At the optB88-vdW//rev-vdW-DF2 level, Cu(111): BH2OC(CF3)(CHC(CF3)(O))* -> BHOC(CF3)(CHC(CF3)(O))* + H* (remark: not checked against measurements) shows a ΔE of reaction with adsorbates at infinite separation of 0.10 eV.

According to HSE06 hybrid DFT, a Si atom (bonded to 2 Si at 2.33 to 2.39 Å and 2 Ge at 2.39 to 2.40 Å; 3.1 Å into the Si0.75Ge0.25 from the Si0.75Ge0.25/SiO2 interface at the channel's lower face) in a stack of HfO2/SiO2 on Si0.75Ge0.25(001) strained to Si (remark: one small model of the interface; the alloy is an ordered stand-in) has a ground-state IAO charge of Si of 0.05 e.

According to ωB97M-V//ωB97X-D3(BJ), the reactant complex of the gas-phase ligand exchange TaI5 + AlH(CH3)2 → TaHI4 + Al(CH3)2I (singlet) (remark: not checked against measurements) has a H − H(separated reactants) at 298 K of -32.2 kJ mol⁻¹.

At the DD-r2SCAN level, interstitial Ru in alpha-Al2O3 (R-3c) (in its lowest form at each charge) (remark: the supercell may bias an open shell's anisotropy; not checked against measurements) shows a slope of defect formation energy vs. (001) biaxial tensile strain, charge state +3, Fermi level at VBM of -12 meV/% and a slope of defect formation energy vs. tensile strain, uniaxial stress along [100], charge +3, Fermi level at the valence band edge of -4 meV/%.

According to PBEsol ΔSCF on r2SCAN+rVV10 geometries, a surface Co atom (bonded to 9 Co, and to 2 C of the adsorbate; 0.1 Å above the adsorbate-free surface's top heavy atom) beside intact adsorbed hexafluorobutadiene on bare Co(0001) (coverage 1.19 per nm²) (remark: its lab check passed, but had no case like this; about the mean of a spin-split line) has a Co 2p3/2 CLS relative to the substrate component of 0.14 eV.

According to r2SCAN-D4//ωB97X-D3(BJ), gaseous TiCpH3 (name: (cyclopentadienyl)trihydridotitanium) (remark: not checked against measurements) has a vertical ionisation energy (VIE) of 9.53 eV, an adiabatic ionization energy (rearranged cation) of 6.74 eV, a vertical electron affinity (VEA) of 0.66 eV, an EA_ad of 1.09 eV and a VDE (anion) of 1.32 eV.

According to rev-vdW-DF2//r2SCAN+rVV10, the removal of one surface atom as YCl3(g) on otherwise bare Y2O3(111) slab in the bixbyite structure carrying 9.3 adsorbed HCl per nm² (surface area of 1.94 nm² per cell) (remark: not checked against measurements; a rebuilt layer, which a real surface needn't reach; an upper bound) has a lowest-energy removal cost among the sites examined, any ligands taken off the surface of 2.56 eV.

According to transition-state theory on rev-vdW-DF2//r2SCAN+rVV10, the reaction Ru(PhEt)(Et-chd) → Ru(PhEt)* + Et-chd* (Ru(PhEt)(Et-chd) = (1-ethyl-1,4-cyclohexadiene)(ethylbenzene)ruthenium) at a full inhibitor layer of acetic acid (bound by AcOH → C2H3O2* + ½ H2; 5.6 per nm²), less one molecule per cell, on clean (100)-oriented TiN surface (1.78 nm² surface unit cell, gas-phase pressure of 10 Pa) (remark: not checked against measurements; a spectator ligand has slipped on or left its metal; from a constrained structure, not a true saddle; with estimated vibrations) has an Arrhenius parameter E_a for the rate constant from the adsorbed state at 250 °C of 3.43 eV, a log10[k(250 °C)/s⁻¹] for the adsorbed precursor state reacting of -19.1, a log10 of the rate constant of the reverse reaction in s⁻¹ at 250 °C of -19.4 and a lg of the reactive collision probability at the surface at 250 °C of -30.7.

According to r2SCAN + a Boltzmann size-effect model, Nb (columbium) (single-crystalline, (001) top surface, in-plane current with I ⟂ [100], specularity parameter p = 0 at all surfaces) (remark: not checked against measurements; the phonons aren't converged) has a 295 K resistivity of a square nanowire, 5 nm × 5 nm cross-section of 28.6 μΩ-cm, a 295 K resistivity of a square nanowire, 10 nm × 10 nm cross-section of 23.9 μΩ-cm and a 295 K resistivity of a square nanowire, 20 nm × 20 nm cross-section of 21.6 μΩ-cm.

At the harmonic transition-state theory on r2SCAN+rVV10//rev-vdW-DF2 level, the Langmuir–Hinshelwood step Al(CH3)2* + WOCl4* → Al(CH3)2Cl* + WOCl3* on W(110) (remark: the same calculation in rev-vdW-DF2 missed its lab check on barriers; the saddle is only one stage's, and another may be higher; the barrier may be too low, as DFT didn't follow the whole path; DFT didn't follow the whole path) shows a log10 of the forward rate coefficient in s⁻¹ per surface site at 200 °C, for unit coverages of the reactants of 11.9, a log10 of the forward rate coefficient in s⁻¹ per surface site at 300 °C, for unit coverages of the reactants of 11.8, a log10 of the forward rate coefficient in s⁻¹ per surface site at 400 °C, for unit coverages of the reactants of 11.7 and a lg(k_rev/s⁻¹) at 300 °C, site-normalised, unit coverages of 4.4.

According to HSE06 (partly with r2SCAN force constants) + T-matrix and Boltzmann transport, the C_P defect in InP (indium monophosphide) (defect charge -1, concentration 1e20 cm⁻³, carrier-phonon scattering not included) (remark: the same calculation in r2SCAN missed its lab check on dopants that give free carriers; the defect's scattering is probably a little low) has a κ_ph at T = 200 K of 67.8 W m-1 K-1, a κ_ph at T = 400 K of 34.1 W m-1 K-1 and a κ_ph at T = 600 K of 22.0 W m-1 K-1.

At the ωB97M-V/SMD//B3LYP-D4 level, the first intermediate in the aqueous cleavage of the Si-Si bond of SiH2(SiH3)-SiH3 (a cluster model of silicon) by water (helped by NH3) (3 further explicit waters, etchant at 1 mol/L, associative path; at this point: adduct) shows a Si(central)–Si(leaving) Wiberg index of 0.97, a q_IAO(central Si) of 0.39 e, a net atomic charge of the leaving Si from IAO population analysis of 0.34 e and a Wiberg bond order (WBO) of the new silicon–oxygen bond of 0.34.

According to HSE06 hybrid DFT, an O vacancy holding one H in amorphous In-Zn oxide (In:Zn = 5:1) (mean over 5 sites with 4 In around the site) (remark: a learned potential made the glass; not checked against measurements; in r2SCAN it would probably ionise first at some sites) has a ΔE‡ of the lowest-barrier hop from H on metal to hydroxyl, defect charge +1 of 1.16 eV.

According to PBEsol on HSE06 geometries, the (Zn_Ga + Zn_Ga) complex in InGaZnO4 (indium gallium zinc oxide) (P2/m, No. 10) (Ga and Zn ordered in rows, charge 0, spin 1, about C2h symmetry, nucleus: In with 6 O at 2.15 to 2.21 Å, 4.62 Å from the atom with the most spin, mean of 4 alike) (remark: a mean over unlike nuclei or directions; not a gapped ground state in this method) has a quadrupolar coupling constant C_Q of ¹¹⁵In of 152 MHz and an integrated spin magnetization in the atom's Voronoi volume of 0.000 electrons.

According to r2SCAN+rVV10 on r2SCAN geometries, germanium interstitial in amorphous SiO2 (q = 0, average of the lowest-energy sites of the cells) (remark: not checked against measurements; a learned potential made the glass) has an incorporation energy with respect to bulk Ge of 2.56 eV and a solution energy referenced to the isolated Ge atom of -1.50 eV.

At the r2SCAN+rVV10 level, the 180° domain wall on the (11-20) plane in wurtzite BN (armchair inversion domain boundary, -4% biaxial strain perpendicular to the c axis) (remark: not checked against measurements) shows a domain-wall energy of 1127.9 mJ/m², an activation energy per unit area for moving the entire domain wall one step of 1054.1 mJ/m² and a ΔP across the domain wall of 456.2 μC/cm2.